1. ordered In0.25Al0.75As (P-43m), barium substitutional on indium, alloy with an ordered atomic arrangement: r2SCAN QTAIM charge of the Ba atom with the defect in the +1 charge state 1.28 e, QTAIM charge of the Ba atom with the defect in the -1 charge state 1.29 e